Calculated properties

amorphous SiO2 with 4.1 OH per nm², band of the O-H stretch of OH bonded to Hf (the lower in wavenumber of 2 such; one mode per cell) at the reacting site before the step O-H* + O-Hf(OH)3* → (O)2Hf(OH)2* + H2O (earlier: HfCl4 binds at O-H and loses Cl as HCl, then H2O replaces the grafted group's Cl with OH, releasing HCl (three times)), 1.5 nm² cell
functional: PBEsol
remark: one small patch, and a learned potential made the glass
d_avg of the bonds involved in the stretching mode: 0.971 angstrom

amorphous Al2O3 with 7.2 OH per nm², band of the antisymmetric Al-O stretch of O bonded to three Al and Hf (mixed with the motion of the slab's own bonds; one mode per cell) at the reacting site after the step O-H* + HfCl4 → O-HfCl3* + HCl, 1.1 nm² cell
functional: rev-vdW-DF2
remark: one small patch, and a learned potential made the glass; other bonds also changed, which the equation doesn't show; the product may have lower forms
d_avg of the bonds involved in the stretching mode: 1.867 angstrom

hydroxylated m-HfO₂(-111) with 2.3 terminal and 2.3 bridging OH groups per nm², band of the Mo-O stretch of O bonded to three Hf and Mo (mixed with the Mo-O stretch of OH bonded to Hf and Mo; Hf-O stretch of O bonded to three Hf and Mo; one mode per cell) at the reacting site after the step O-MoF5* + H2O → O-MoF4(OH)* + HF (earlier: MoF6 binds at O-H and loses F as HF), 1.3 nm² cell
functional: r²SCAN+rVV10
remark: other bonds also changed, which the equation doesn't show; the product may have lower forms
d_avg of the bonds involved in the stretching mode: 2.031 angstrom
Cartesian spring constant between the bonded atoms along the internuclear axis: 6.2 eV/Å²
contribution of the assigned motion to the band: 35 %

amorphous InGaZnO4 with 6.9 OH per nm², band of the W-F stretch of F bonded to W (mixed with the bend of OH bonded to two Zn; the lower in wavenumber of 2 such; one mode per cell) at the reacting site before the step O-H* + O-WF5* → (O)2WF4* + HF (earlier: WF6 binds at O-H and loses F as HF), 1.2 nm² cell
functional: r²SCAN+rVV10
remark: one small patch, and a learned potential made the glass
d_avg of the bonds involved in the stretching mode: 1.912 angstrom
Cartesian spring constant between the bonded atoms along the internuclear axis: 17.3 eV/Å²
contribution of the assigned motion to the band: 52 %

H-terminated Si(100)-(2×1) (one H per dimer atom), band of the C-C stretch of CH3 bonded to C (mixed with the N-C stretch of CH2 bonded to C and N; the 3rd highest in wavenumber of 3 such; 2 modes per cell) at the reacting site after the step Si-H* + Hf(NEtMe)4 → Si-Hf(NEtMe)3* + HNEtMe, 1.2 nm² cell
functional: PBEsol
remark: the product may have lower forms
d_avg of the bonds involved in the stretching mode: 1.524 angstrom

β-Si3N4(0001) with 6.0 F and 6.0 NH per nm², band of the N-H stretch of weakly hydrogen-bonded NH bonded to two Si (9 modes per cell), 1.5 nm² cell
functional: r²SCAN+rVV10
d_avg of the bonds involved in the stretching mode: 1.014 angstrom
Cartesian spring constant between the bonded atoms along the internuclear axis: 41.4 eV/Å²
H···F hydrogen bond distance: 2.27 angstrom